Simulation summary

## clean 2×1-reconstructed Si(001) surface, band of the wag of GeH2 bonded to Ge (mixed with the wag of H bonded to Ge and Si; the higher in wavenumber of 2 such; one mode per cell) at the reacting site after the step Ge2H6(g) → Ge2H5* + H* (at the two atoms of one dimer (bare Si and bare Ge)), A_cell = 2.4 nm²
r2SCAN+rVV10 results
remark: not checked against measurements; the product may have lower forms
infrared intensity (per cell, field normal to the surface): 21 km/mol

## SiH2I(ads) on NbSi2(10-12) with Si termination and a precoverage of 13.7 Si/nm², lateral cell area: 1.53 nm²
rev-vdW-DF2 results
remark: this method missed its lab check on clean surfaces; the layer has a lower arrangement that the search missed
formation energy (against SiH4(g), HI(g) and H2(g)): -1.59 eV

## a-GaZnO (Ga:Zn = 1:2), O atom (neighbours Ga at 1.81 Å (which has 4 O), Zn at 1.93 Å (4 O), Zn at 2.02 Å (5 O), Zn at 2.10 Å (5 O)), pristine structure from quench run 3, 1 eV line broadening, absolute energy scale set by the measured peak of ZnO
LAK with a full core hole on r2SCAN geometries results
remark: not checked against measurements; a learned potential made the glass
peak cross-section of the O K-edge absorption (1st of 4 peaks): 0.89 Mb
peak cross-section of the O K-edge absorption (2nd of 4 peaks): 0.87 Mb
peak cross-section of the O K-edge absorption (3rd of 4 peaks): 0.66 Mb
peak cross-section of the O K-edge absorption (4th of 4 peaks): 0.71 Mb

## a-GaZnO (Ga:Zn = 5:1), Ga atom (bonded to 4 O; 2.90 Å from the defect) at interstitial H (charge +1; as a hydroxyl; nearest metals Ga at 2.3 Å, Ga at 2.4 Å, Ga at 2.7 Å, Ga at 2.9 Å and Ga at 3.1 Å)
HSE06 on r2SCAN geometries results
remark: such values missed their lab check; a learned potential made the glass; the sign means little, as η is near 1
quadrupole coupling C_Q of ⁷¹Ga: -25.2 MHz

## pristine Pt(111), ordered monolayer of the phosphonic acid C6H7O3P (R-PO(OH)2 → RPO3H* + ½ H2, R = phenyl), molecular coverage 3.75 nm⁻², 1 per periodic cell
optB88-vdW on rev-vdW-DF2 geometries results
remark: not checked against measurements; noisy by about 0.05 eV
work function of the uncoated surface: 6.00 eV

## O/Ag(100) with 0.8 O atoms nm⁻² adsorbed on the originally clean surface, A = 1.33 nm² per surface cell
RPBE//r2SCAN+rVV10 results
remark: r2SCAN+rVV10 missed its lab check on level shifts
work function: 4.20 eV
change in work function from the unmodified surface: 0.15 eV

## NbB2 in P6/mmm, hexagonal, vacancy-assisted rhodium migration, substitutional on the Nb site, paired with V_Nb
r2SCAN results
Bader charge of Rh (at the transition state): -0.29 e
magnetic moment of Rh (at the transition state): 0 μB
relaxation volume (at the transition state): 3.0 Å³
shortest Rh-B distance (at the transition state): 2.12 Å
shortest Rh-Nb distance (at the transition state): 2.65 Å

## hydroxylated bixbyite In2O3(111), OH_br density = 3.4 nm⁻² (br = bridging), reaction O-H* + SnBr4 → O-SnBr3* + HBr (first ligand exchange), lateral cell area of 1.78 nm²
r2SCAN+rVV10 results
zero-point correction to the adsorption energy before reaction: 0.02 eV
zero-point correction to the reaction energy (from the separated reactants to the separated products): -0.11 eV

## AuAl2 in Fm-3m, cubic, free-standing (111) nanofilm (thickness 1.73 nm), 15 atomic planes, Al termination top and bottom, bulk-truncated d12(Al–Au) = 0.87 Å, 300 K, I ∥ [1-21]
PBEsol on rescaled r2SCAN geometries results
remark: not checked against measurements
ballistic conductance per width (Fermi level shifted by -0.2 eV): 14.1 G₀/nm
ballistic conductance per width (Fermi level shifted by -0.1 eV): 14.6 G₀/nm
ballistic conductance per width (Fermi level shifted by +0.1 eV): 14.1 G₀/nm
ballistic conductance per width (Fermi level shifted by +0.2 eV): 13.1 G₀/nm

## free-standing (100) slab of polar orthorhombic (Pca21) Hf0.5Zr0.5O2 with 6 cation layers, polar axis ∥ c, Hf–Zr alternating planes, 1×2 cell, bare, 1 Zn on Hf and 1 V_O per 51 Å² cell, dopants one cation layer beneath the surface at the lower-vacuum-level face (as found before doping)
one-shot HSE06 on r2SCAN+rVV10 orbitals and geometries results
remark: not checked against measurements
solution energy (taking up wurtzite ZnO and giving off monoclinic HfO2): 0.869 eV per Zn

## a-InZnO (In:Zn = 2:1), O atom (bonded to 3 In; to 3 In and 1 Zn without the defect; 2.61 Å from the defect) at an O vacancy holding two H (charge +2; as one H on metal and a hydroxyl; the missing O was bonded to 4 In; nearest metals In at 2.1 Å, In at 2.3 Å, In at 2.3 Å, In at 2.7 Å and Zn at 3.7 Å)
r2SCAN results
remark: not checked against measurements; a learned potential made the glass; without the cell's charged background, about 0.2 eV higher per unit of positive charge; with the core hole its sign may differ
initial-state O 1s binding-energy shift (relative to its element's mean in the defect-free film): 0.37 eV
initial-state O 1s binding-energy shift (relative to the same atom without the defect): 0.37 eV

## layered hexagonal (held flat) GaN with Ca on 8.33% of the cation sites and Nb on 4.17% of the cation sites, stress-free, one quasi-random Ga42Ca4Nb2N48 cell
r2SCAN+rVV10 results
mean Bader charge of Ga: 1.69 e
mean Bader charge of Ca: 1.43 e
mean Bader charge of Nb: 2.38 e
mean Bader charge of N: -1.69 e

## monoclinic ZrO2, complex of silicon at the zirconium position and chlorine at the oxygen position, charge 0, spin 1/2, on the O site with 3 Zr at a mean 2.09 Å, about C1 symmetry, nucleus: Zr with 7 O at 2.07 to 2.27 Å, 3.18 Å from the atom with the most spin
DD-PBE0 on HSE06 geometries results
remark: this charge is never the stable one
net spin on the atom (in its Voronoi cell): 0.180 electrons

## oxidation of the Ge-Ge bond of cluster-model germanium, GeH(GeH3)2-GeH3, by H2O2 with added NH3 in water, microsolvated by 3 additional waters, 1 M etchant with its components preassociated, oxidation in a single step
ωB97M-V/SMD//B3LYP-D4 results
remark: this method missed its lab check
Gibbs energy of the reactant complex relative to the separated reactants (25 °C): 21.5 kJ/mol
Gibbs energy of the transition state relative to the separated reactants (2 Ge-O bonds form, Ge-Ge breaks and O-O breaks, 25 °C): 145.4 kJ/mol
Gibbs energy of the product complex relative to the separated reactants (25 °C): -318.4 kJ/mol

## gas-phase ion-pair formation e⁻ + V(NtBu)F3 → VF3⁻ + NtBu⁺ (rearranged) + e⁻
r2SCAN-D4//ωB97X-D3(BJ) results
remark: not checked against measurements
thermochemical threshold energy at 0 K: 8.57 eV

## Fe-doped Cu Σ5 (310)[001] symmetric tilt grain boundary (fcc), solute on the Cu site 2.7 Å away from the interface plane, boundary area of 0.81 nm² per solute atom
r2SCAN results
remark: this method missed its lab check
segregation energy from a substitutional site in bulk Cu (negative if bound): -0.04 eV